First-principles data

With r2SCAN+rVV10, we obtain for the etch step (*N)3SiF + HF(g) → (*N)2SiF2 + *NH (HF breaking the Si-N back bond) on amorphous Si₃N₄ with NH₂ and NH surface densities of 4.3 and 4.3 nm⁻² (central Si with r(Si–F) = 1.60 Å and r(Si–N) = 1.73, 1.76, 1.78 Å before reaction, scissile bond 1.78 Å, A_cell = 1.16 nm²) (remark: its edge-sharing tetrahedra may be unusually reactive; one patch of a glass that a learned potential made; one site of one small amorphous model; the surface is metastable, as it has a lower form) a zero-point vibrational energy (ZPVE) contribution to the reaction energy from isolated reactants to product of 0.13 eV.
With rev-vdW-DF2, we obtain for single Nb atom on freestanding pristine monolayer TaS₂ in the 1H phase (at its adsorption site) a Q_B(Nb) of 1.17 e, a Nb magnetic moment (Hirshfeld) of 0.00 μ_B, a M_tot of 0 μ_B, a nearest-neighbor Nb–S distance of 2.28 angstrom and a nearest-neighbor Nb–Ta distance of 2.95 angstrom.